DFT results

r2SCAN meta-GGA predicts that substitutional O on the N site neighboring substitutional Li on the Al site in w-AlN (charge state -1) (remark: such values missed their lab check, which had only other elements) has an average change in aluminum 2p binding energy from its perfect-crystal value for 3 atoms 2.4 Å from the defect center (initial-state approximation) of 0.07 eV, an average change in aluminum 2p binding energy from its perfect-crystal value for 2 atoms 3.3 Å from the defect center (initial-state approximation) of -0.79 eV, an average change in aluminum 2p binding energy from its perfect-crystal value for 2 atoms 3.7 Å from the defect center (initial-state approximation) of -0.76 eV and an average change in aluminum 2p binding energy from its perfect-crystal value for 2 atoms 4.0 Å from the defect center (initial-state approximation) of -0.80 eV.